{"formula": "a Ga dangling bond (backed by three N) near the interface of SiO2 on the polar faces of GaN", "case": "0.7 Å into the GaN from interface 1, the Ga face, (0001), of GaN against SiO2, total charge 0, reaction: among the atoms of Ga-Cl + H2O, a step that breaks Ga-O, Ga-O and Ga-Cl and forms Ga-Cl, Ga-O and Ga-O", "xc": "r2SCAN+rVV10 + transition-state theory with a kT/h prefactor", "remark": "one path at one site in one model; a more direct path may be much lower; not checked against measurements", "log10 of the forward rate per second at 125 °C": -3.9, "log10 of the forward rate per second at 400 °C": 3.2, "decimal log of the backward reaction rate in 1/s at 125 °C": -8.5, "decimal log of the backward reaction rate in 1/s at 400 °C": 0.5}
{"formula": "a Si dangling bond (backed by two O and one Si) near the interface of SiO2 on Si(001) (model 2)", "case": "0.9 Å into the amorphous SiO2 from interface 1, total charge 0, reaction: Si-F → bare Si + F in a nearby bond", "xc": "RPBE + transition-state theory with a kT/h prefactor", "remark": "one path at one site in one model; a route with other bond changes is lower; more than one step, with one saddle converged; not checked against measurements", "log10 of the forward rate per second at 125 °C": -27.1, "log10 of the forward rate per second at 400 °C": -10.5}